Relaxed structures from a DFT study of the recoil ejection of H2O from the surface of hydroxylated monoclinic HfO2(-111), with 2.3 terminal OH and 2.3 bridging OH per nm², then modified (added HF: 6.1 per nm²)

They can include metastable forms, forms that only their symmetry keeps from distorting, and reference structures, such as a clean host or a free molecule. Many lattices were held, and may come from another functional. Learned potentials proposed many of the starting structures, and made any amorphous part.

A slab (8 F, 20 H, 36 Hf and 78 O atoms), relaxed in r2SCAN with the first 45 atoms held:
142
Lattice="11.8704 0 0 -4.9449 11.0328 0 0 0 26.5" pbc="T T F"
H 5.751 0.775 2.004
H 0.148 4.439 2
H 6.411 8.122 2.001
O 6.536 0.742 2.556
O 0.933 4.409 2.553
O 7.196 8.091 2.554
H 7.313 2.317 2.789
H 1.708 5.995 2.787
H -3.897 9.674 2.787
O 7.827 3.063 3.194
O 2.221 6.74 3.193
O -3.384 10.418 3.194
O 10.59 0.437 3.717
O 4.985 4.115 3.717
O -0.62 7.793 3.717
O 4.18 0.523 3.891
O -1.425 4.201 3.891
O 4.84 7.878 3.891
O 1.743 1.992 4.309
Hf 9.5 2.307 4.263
O 8.008 5.67 4.308
Hf 3.895 5.984 4.263
O 2.403 9.348 4.307
Hf -1.71 9.662 4.263
Hf 6.26 0.164 4.485
O 8.253 0.694 4.528
Hf 3.756 2.563 4.468
Hf 0.655 3.841 4.484
O 2.648 4.372 4.528
Hf -1.849 6.241 4.467
Hf 6.92 7.519 4.484
O -2.957 8.05 4.527
Hf 4.416 9.918 4.467
Hf 0.508 0.409 4.787
Hf 6.774 4.087 4.787
Hf 1.168 7.764 4.787
O 5.817 2.115 5.188
O 0.213 5.793 5.187
O 6.478 9.47 5.187
O -0.555 2.245 5.378
O 5.71 5.923 5.378
O 0.105 9.6 5.378
O 8.502 3.201 5.729
O 2.897 6.879 5.728
O -2.708 10.556 5.728
O 3.71 2.797 6.427
O -1.887 6.472 6.425
O 4.376 10.148 6.426
O 6.625 0.165 6.804
O 1.015 3.839 6.803
O 7.288 7.511 6.802
O 0.202 0.304 6.939
O 6.473 3.982 6.946
O 0.869 7.665 6.942
Hf 5.472 1.993 7.299
Hf -0.114 5.671 7.298
Hf 6.155 9.33 7.287
O 4.21 0.411 7.527
O -1.392 4.092 7.54
O 4.879 7.762 7.528
Hf -0.273 2.301 7.552
Hf 5.995 5.975 7.577
Hf 0.388 9.658 7.553
O 9.632 1.677 7.716
Hf 8.529 3.498 7.729
O 4.032 5.356 7.711
Hf 2.927 7.177 7.733
O -1.574 9.039 7.706
Hf -2.69 10.853 7.724
Hf 8.388 0.103 7.983
Hf 2.779 3.792 7.989
Hf -2.821 7.467 7.982
O 1.763 1.799 8.313
O 8.058 5.468 8.317
O 2.441 9.162 8.319
O 7.231 1.963 8.513
O 1.644 5.644 8.508
O -3.966 9.319 8.511
O 5.17 10.233 8.848
O 4.492 2.896 8.871
O -1.086 6.598 8.858
O -0.261 2.678 9.567
O 6.032 6.338 9.578
O 0.424 10.041 9.564
O 8.869 3.519 9.919
O 3.267 7.233 9.89
O -2.353 10.902 9.871
O 8.062 0.044 10.107
O 2.389 3.696 10.085
O -3.186 7.377 10.078
Hf 1.466 1.704 10.388
Hf 7.743 5.379 10.399
Hf 2.14 9.061 10.398
O 0.222 0.129 10.684
Hf 7.504 1.999 10.654
O 6.464 3.806 10.658
Hf 2.032 5.684 10.701
O 0.904 7.502 10.688
Hf -3.587 9.342 10.705
Hf 5.196 10.471 10.845
Hf 4.452 3.255 10.896
O 0.062 5.112 10.93
Hf -1.119 6.95 10.863
O 5.645 1.392 10.978
O 6.338 8.736 10.964
Hf -1.23 3.641 11.083
Hf -0.646 10.869 11.093
F 9.721 1.529 11.21
Hf 4.98 7.164 11.188
O 4.027 5.242 11.288
O -1.562 8.937 11.296
O 3.199 1.668 11.463
O -2.359 5.376 11.463
O 3.885 9.022 11.473
F 0.429 2.594 11.999
F 6.769 6.215 11.995
F 1.103 9.922 12.016
F 7.727 2.36 12.643
F 1.876 5.902 12.719
F -3.604 9.812 12.708
O -0.483 7.016 13.047
O 5.687 10.747 13.031
O 4.984 3.161 13.062
H 0.408 6.585 13.108
H 5.93 3.018 13.225
H 9.16 2.951 13.24
O 10.116 3.206 13.2
F 4.746 7.212 13.19
H 6.608 10.436 13.161
H -0.365 7.944 13.298
H -2.125 10.359 13.275
O -1.219 10.767 13.282
H 10.616 2.421 13.482
H 3.625 0.64 13.617
H 4.614 3.911 13.661
H 5.072 10.25 13.665
H 3.049 5.158 13.974
H 4.181 8.548 14.066
H 3.125 9.67 14.115
H 4.387 5.821 14.17
O 3.898 5.014 14.432
O 3.99 9.423 14.471
